First-principles data

Within LAK on r2SCAN geometries, an O atom (bonded to 2 In and 1 Zn; 2.99 Å from the defect) at an O vacancy with one H 2.7 Å away (charge -1; as H on metal; the missing O was bonded to 2 In and 2 Zn; the metals nearest to the vacant site are In at 1.7 Å, Zn at 1.9 Å, In at 2.0 Å, Zn at 2.7 Å and Ga at 3.6 Å) in amorphous phase of In-Ga-Zn-O with 5:1:6 cation stoichiometry (remark: such values missed their lab check; a learned potential made the glass; it may ionize in a larger cell; metals trap two of the electrons, and in HSE06 such forms are almost never as stable as charge +1) is found to have a ¹⁷O quadrupolar coupling constant C_Q of 3.90 MHz.

hydrogen-doped Ga2O3 in the α (R-3c) phase (H on 2.08% of O sites, 1.3×10²¹ H atoms per cm³) (periodic charge-neutral doping, pristine r2SCAN lattice constants, SOC not included) was studied in DFT-r2SCAN (remark: the same calculation in HSE06 missed its lab check; the mass is rough, as the band is strongly mixed), where its electron conductivity effective mass equals 0.658 m₀ and its Drude plasma frequency equals 1.65 eV.

Within B2GP-PLYP-D3(BJ)//ωB97X-D3(BJ), the gas-phase ion-pair formation e⁻ + Cu(nacnac)(CNMe) → Cu(nacnac)⁺ + CNMe⁻ (as loosely held pieces) + e⁻ (CNMe: methyl isocyanide, nacnac: N,N'-dimethyl-2,4-pentanediiminato) (remark: not checked against measurements; spin-contaminated) is found to have a thermochemical threshold at 0 K of 8.66 eV.

Within B2GP-PLYP-D3(BJ)//ωB97X-D3(BJ), the gas-phase dissociative ionization e⁻ + LaH(tBu)2 → LaH(tBu) + tBu⁺ + 2 e⁻ (remark: not checked against measurements) is found to have a thermochemical threshold at 0 K of 9.19 eV.

In on Zr's site in monoclinic ZrO2 in P21/c (charge +1, spin 1, about C1 symmetry, nucleus: O with 2 Zr at 2.08 to 2.13 Å and 1 O at 2.32 Å, 2.98 Å from the atom with the most spin) was studied in DFT-HSE06 (remark: a lower, rearranged state exists), where its a_iso(¹⁷O) equals -23.8 MHz, its uniaxial hyperfine constant b of the oxygen-17 nucleus (A∥ = a + 2b) equals -50.0 MHz, its C_Q(¹⁷O) equals -11.8 MHz, its quadrupolar asymmetry parameter η_Q equals 0.27, its net unpaired spin inside the atomic Voronoi polyhedron equals 0.649 electrons and its atomic s spin population ρ_s (PAW sphere) equals 0.011 electrons.

the reaction Ru(CH2CHCHCH2)(PhEt)* → Ru(PhEt)* + CH2CHCHCH2* on Ru(0001) precovered with 5.0 O per nm² (1.59 nm² cell, PhEt: ethylbenzene) was studied in harmonic transition-state theory on rev-vdW-DF2 (remark: this method missed its lab check on clean surfaces' barriers; the barrier may be far too high, as the path may not begin at the reactant's lowest pose; DFT didn't follow the whole path; may be too fast, as any rise to the separated fragments isn't counted), where its log10 γ (reaction probability per gas-phase collision with the surface, no blocking by the layer, 300 °C) equals 0.0.

Within DFT-r2SCAN, an O atom (bonded to 4 Zn; 3.96 Å from the defect) at an O vacancy (charge 0; the missing O was bonded to 2 In and 2 Zn; nearest metals Zn at 1.6 Å, In at 1.9 Å, In at 2.4 Å, Zn at 2.6 Å and Ga at 3.3 Å) in amorphous phase of In-Ga-Zn-O with 1:1:2 cation stoichiometry (remark: not checked against measurements; a learned potential made the glass; with the core hole its sign may differ) is found to have an initial-state O 1s core-level binding energy shift relative to the O average in the defect-free film of 0.30 eV and an O 1s BE shift (initial state only, same atom, defective minus pristine) of 0.03 eV.

Within DFT-r2SCAN, TaAl3 in I4/mmm (D022 structure, in shear on (001) along [010], other stresses relaxed) (remark: past the first instability in r2SCAN) is found to have an elastic strain energy per atom at a shear strain of 24.5% of 270.9 meV per atom, an elastic strain energy per atom at a shear strain of 28% of 332.8 meV per atom, an elastic strain energy per atom at a shear strain of 30% of 368.7 meV per atom, an elastic strain energy per atom at a shear strain of 31.5% of 394.1 meV per atom and an elastic strain energy per atom at a shear strain of 33.2% of 422.1 meV per atom.

Within LC-ωPBE-D3(BJ)/SMD//B3LYP-D4 with no outer waters, the reaction [V(H2O)6]³⁺ + C2O4²⁻ ⇌ [V(C2O4)(H2O)4]⁺ + 2 H2O in aqueous solution (ligand, in any protonation state: oxalate) (remark: the same calculation in ωB97M-V/SMD missed its lab check; the method's mean absolute error on like measurements is 10.4 log units) is found to have a lg K for complex formation at 25 °C of 24.9.

Within HSE06-D3(BJ)//r2SCAN+rVV10, the reaction La* + 3 HCl(g) + 2 NH3(g) → La vacancy holding 3 H + LaCl3(NH3)2(g) at a top La atom (originally bonded to 6 O) on hexagonal La2O3(0001) with no adsorbed species (1.20 nm² surface cell) (remark: not checked against measurements) is found to have an overall reaction energy per atom removed of -3.27 eV.

Within r2SCAN on PBEsol geometries, amorphous-phase Mo60N15O25 (prepared by the melt-quenching technique) (remark: a learned potential made the glass) is found to have an electronic density of states at the Fermi energy of 0.45 states/(eV atom).

Within PBEsol ΔSCF on HSE06 geometries, an In atom (bonded to 6 O at 2.01 to 2.42 Å; 2.7 Å from the defect's centre; 2.6 Å into the amorphous InGa3Zn2O8 from the interface) at an O vacancy with added N (charge +5; 0.3 Å into the amorphous InGa3Zn2O8 from the interface) in a stack of amorphous HfO2 on amorphous InGa3Zn2O8 (remark: atoms' shifts narrowly missed their lab check; one small model of the interface; includes a wider rearrangement of the stack; atoms move off their sites) is found to have a ΔBE(In 3d) vs. the interior mean of defect-free amorphous InGa3Zn2O8 of 0.83 eV, an In 3d initial-state shift with respect to the average binding energy in the interior of the amorphous InGa3Zn2O8 without the defect of 0.86 eV and a total minus initial-state In 3d BE shift, both measured from the mean line inside the amorphous InGa3Zn2O8 with the defect absent of -0.03 eV.

Within DFT-PBEsol, a Ta vacancy adjacent to Re on the Ta site in theta-TaN in P-6m2 (at the lowest point of the migration energy curve) (remark: a rival form or path lies close; not checked against measurements) is found to have a lowest eigenvalue of the elastic dipole tensor (positive for lattice expansion) of -25.0 eV, an intermediate eigenvalue of the elastic dipole tensor (positive for lattice expansion) of -11.0 eV and a P_1 (elastic dipole principal values ordered P_1 ≥ P_2 ≥ P_3, positive for dilatation of the crystal) of -7.6 eV.

An O atom (bonded to 3 In and 1 Ga; 2.79 Å from the defect) at interstitial H (charge -1; as H on metal; nearest metals In at 1.8 Å, Ga at 2.3 Å, In at 2.9 Å, In at 2.9 Å and In at 3.7 Å) in amorphous phase of In-Ga-Zn-O with 10:1:1 cation stoichiometry was studied in DFT-r2SCAN (remark: such values missed their lab check; a learned potential made the glass; usually not the lowest form at this charge), where its ¹⁷O quadrupolar coupling constant C_Q equals 5.20 MHz and its η_Q equals 0.14.

HfSSe stacked AbC CaB on a HfSe2 layer, its Se side down and S side up (Se-Hf-S) (bottom-up stacking notation, uppercase anions, strained into a commensurate 1×1 cell) was studied in optB86b-vdW (remark: not checked against measurements), where its electrostatic potential jump from the vacuum below to the vacuum above equals 40.7 mV.

A C atom (bonded to 3 H and Al; one of 5 alike) of intact adsorbed Al2Me6 on SiO2(101) (α-cristobalite, single SiOH: 4.9 nm⁻²) (θ = 0.61 nm⁻²) was studied in r2SCAN ΔSCF on r2SCAN+rVV10 geometries (remark: not checked against measurements; partly dissociated, with a bond stretched by over 18%), where its initial-state part of the C 1s shift (relative to C bonded to 3 H and Al in gaseous Al2Me6) equals 0.19 eV.